DFT results

- MoLa2MgO6 (No. 148): r2SCAN+D3(BJ)-ATM electronic DOS in a window of about ±0.4 eV centered on the Fermi energy 0.306 states/eV per atom, degree of spin polarisation around EF 100 %, highest spin magnetic moment among all atomic sites 1.207 μ_B
- NiPt5P (No. 123): PBEsol (remark: not the ground state; doubtful) lattice parameter along the a axis 3.846 Å, c 6.856 Å